Formula  Case  Theory  Remark  Hf 4f chemical shift relative to the same atom in the absence of the defect [eV]
monoclinic-phase (001) HfO$_2$ on top of a-SiO$_2$  Hf atom (bonded to 7 O at 2.06 to 2.25 Å; 2.7 Å from the defect's centre; 4.1 Å into the monoclinic HfO2 from the interface) at interstitial H (charge +1; 5.6 Å into the monoclinic HfO2 from the interface) in a stack  HSE06 ΔSCF  atoms' shifts narrowly missed their lab check; one small model of the interface; the frozen core made Hf's shifts 21% too large in test molecules  0.43